DFT results

crystal  symmetry  functional  difference between the direct and fundamental band gaps (HSE06+SOC) [eV]  spin–orbit lowering of the HSE06 gap Eg [eV]
RbKCu2Te2  P-3m1  HSE06 with spin-orbit coupling  0.00  0.18
trigonal Ge₂MgTe₃  P-3m1  HSE06 with spin-orbit coupling  0.56  0.07
monoclinic Ba₆OSi₂  P2₁/c  HSE06 with spin-orbit coupling  0.00  0.00
PdS2  C2/c  HSE06 with spin-orbit coupling  0.34  0.00
HgZn3Se3S  Cm  HSE06 with spin-orbit coupling  0.00  0.09
tetragonal Al₂BeC₂  I-42d  HSE06 with spin-orbit coupling  0.00  0.00
rhombohedral BBe₄C₃NSi₃  R3m  HSE06 with spin-orbit coupling  2.72  0.01
orthorhombic BiCsMg  Cmcm  HSE06 with spin-orbit coupling  0.00  0.59
orthorhombic Al₄P₅Sc  Cmc2₁  HSE06 with spin-orbit coupling  0.03  0.01
tetragonal Bi₂OSr₄  I4/mmm  HSE06 with spin-orbit coupling  0.00  0.46
Cu2MgTiTe4  P-42m  HSE06 with spin-orbit coupling  0.37  0.10
rhombohedral BiNaS₂  R-3m  HSE06 with spin-orbit coupling  0.09  0.64
triclinic HfPb₆Sn₂Te₁₃Y₂  P-1  HSE06 with spin-orbit coupling  0.12  0.45
cubic In₅NaS₄Se₄  F-43m  HSE06 with spin-orbit coupling  0.01  0.07
orthorhombic OSb₂Sr₄  Pnma  HSE06 with spin-orbit coupling  0.00  0.14
chalcopyrite ZnGeP2  I-42d  HSE06 with spin-orbit coupling  0.15  0.01
Lu2Cu3AlS6  P31m  HSE06 with spin-orbit coupling  0.05  0.01
hexagonal LiNa₂Sb  P6₃/mmc  HSE06 with spin-orbit coupling  0.00  0.20
orthorhombic Bi₂Ca₄O  Pnma  HSE06 with spin-orbit coupling  0.00  0.56
tetragonal AgCu₂NbTe₄  P-42m  HSE06 with spin-orbit coupling  0.62  0.11
rhombohedral B₅S₃Se₂  R-3m  HSE06 with spin-orbit coupling  0.96  0.03
orthorhombic AlBe₂CuTe₄  Pmn2₁  HSE06 with spin-orbit coupling  0.32  0.23
MgGeAs2  I-42d  HSE06 with spin-orbit coupling  0.00  0.06
Ga4Al5Sb9  C2  HSE06 with spin-orbit coupling  0.17  0.23
rhombohedral HgSe₃TeZn₃  R3m  HSE06 with spin-orbit coupling  0.00  0.16
γ-InSe  R3m  HSE06 with spin-orbit coupling  0.00  0.03
CdSiAs2  Pna21  HSE06 with spin-orbit coupling  0.00  0.06
Cu2BeGeSe4  I-42m  HSE06 with spin-orbit coupling  0.08  0.08
tetragonal Bi₂La₄MgO₄  I4/mmm  HSE06 with spin-orbit coupling  0.03  0.54
orthorhombic AsP  Pnnm  HSE06 with spin-orbit coupling  0.07  0.00
tetragonal BiNaSe₂  P4₁2₁2  HSE06 with spin-orbit coupling  0.00  0.52
SrSnAs2  C2/c  HSE06 with spin-orbit coupling  0.00  0.06